We ran DFT-PBEsol on Al3AsSb2 [Cc, No. 9] and found that its E_f is -0.20 eV/atom.